First-principles data

compound & symmetry & functional & remark & net moment [μB per atom] \\
\hline
MnRhO3 & Pna21 & r2SCAN+U & the magnetic order is undecided & 0.80 \\